Compound, Case, Method, Remark, Lowest Xe ion impact energy that can deliver the threshold recoil for any residual damage [eV], Electron beam energy threshold for any lasting displacement damage [keV]
tungsten disulfide, "W PKA, 2H polytype, coordinated by 6 S, 150-atom supercell, T = 0 K, r2SCAN+rVV10 lattice parameters, recoil direction about 3° from [0001] and 48° from the direction to a bonded neighbor, impact parameter 0.2 Å with the S atom 4.7 Å ahead", r2SCAN molecular dynamics, not checked against measurements; not every stronger kick left damage; from the kinematics of one head-on collision with a free atom, 15.4, 732